Simulation summary

r2SCAN+rVV10 gives the (100) surface plane of orthorhombic Cs2AgBi in #63 an ionization potential of 1.83 eV.
r2SCAN meta-GGA gives the (110) surface of BiCr2O5 in P212121 an ionization potential of 5.27 eV.